Simulation summary

monoclinic Mg2PbGeP2As2 in C2, monoclinic
functional: MS2
remark: doubtful: it includes the strain energy of another functional's geometry
ΔH_f: -0.25 eV atom⁻¹